DFT results

Within r²SCAN, FeRu2OsGeSi3 (space group P21) (remark: the magnetic order is undecided) is found to have a largest local moment of 2.05 μB, a net magnetization of 0.22 T, an absolute spin polarisation at the Fermi level of 26 % and an energy advantage of parallel spin alignment over the best alternative arrangement of 2 meV per magnetic atom. V$_{13}$In$_{2}$ (space group P4/mmm) was studied in r²SCAN, where its largest local moment equals 1.76 μB, its net magnetization equals 0.00 T and its absolute spin polarisation at the Fermi level equals 0.00 %. Within r²SCAN, KLiWO$_{4}$ (space group Cc) is found to have a bulk elastic modulus of 19 GPa. YTi$_{31}$C$_{32}$ (space group Pm-3m) was studied in r²SCAN, where its cell volume per atom equals 10.3 A^3/atom.